Calculations on monoclinic Cu2SiS3 (under +5.4% shear between [010] and [100]) with r²SCAN yield a minimum optical phonon frequency ω_min at the Γ point (imaginary modes negative) of 69.12 cm⁻¹.

Calculations on NiCo3 [Pm-3m] (at a pressure of 6 GPa) with HISS yield a minimum optical phonon frequency ω_min at the Γ point (imaginary modes negative) of 205.5 cm⁻¹.